Computed values

Compound	Space group	System	Method	Result
Sc4IrCu2Al	R-3m	Ta substituting for Sc (next to 3 Al, 4 Cu, 1 Ir and 6 Sc), 1 in 16	AM05	density of states within about 0.4 eV of the Fermi energy 0.630 states/eV per atom
AuBa2Sb	P4/mmm, tetragonal	-	HISS	elastic stiffness coefficient c33 62.85 GPa; elastic stiffness coefficient c44 16.68 GPa; Poisson's ratio from the Hill-averaged bulk and shear moduli 0.259
Cd2SeTe	Pmn21, orthorhombic	(110) slab, film 8.0 angstroms in thickness	r²SCAN	IP 5.62 eV
Co3Ta	P63/mmc, hexagonal	(10-10) slab, film 8.8 angstroms in thickness	HSEsol	magnetic moment 0.76 μ_B/atom